Calculated properties

| Compound | Symmetry | Theory | Remark | Result |
|---|---|---|---|---|
| SrMg2Ga2N4 | Cm | r²SCAN | signs depend on the cell's orientation | second-harmonic coefficient (d13) 7.56 pm/V; second-harmonic coefficient (d11) 6.19 pm/V; second-harmonic coefficient (d12) -6.01 pm/V; second-harmonic coefficient (d31) -2.06 pm/V; second-harmonic coefficient (d33) -1.80 pm/V; second-harmonic coefficient (d32) 1.30 pm/V |
| Ca₄DyO(BO₃)₃ | Cm | r²SCAN | signs depend on the cell's orientation | second-harmonic coefficient (d12) 1.79 pm/V; second-harmonic coefficient (d32) 1.15 pm/V; second-harmonic coefficient (d13) -0.91 pm/V; second-harmonic coefficient (d33) -0.67 pm/V; second-harmonic coefficient (d11) -0.64 pm/V; second-harmonic coefficient (d31) -0.56 pm/V |
| Au₃NbTe₂Se₂ | Cmm2 | r²SCAN | signs depend on the cell's orientation | second-harmonic coefficient (d32) -35.8 pm/V; second-harmonic coefficient (d33) 28.8 pm/V; second-harmonic coefficient (d31) 0.15 pm/V |
| MoSeS | P-6m2 | r²SCAN | signs depend on the cell's orientation | second-harmonic coefficient (d22) -11.0 pm/V |